When tetragonal PSU (No. 129) is calculated with PBEsol+D3(BJ)-ATM, the density of states within about 0.4 eV of the Fermi level is 1.578 states/eV per atom, the spin polarisation near the Fermi level is 59.10 % and the largest spin moment on one atom is 1.619 μB. In experiments on it, the ordered moment is 1.6 μB (ZrSiS type, for U).
When substitutional Zn on the Ni site in cubic CuInNi4 (No. 216) (1 in 16) is calculated with HSE06 hybrid DFT (remark: not the ground state; doubtful), the substitution energy is -0.4 eV.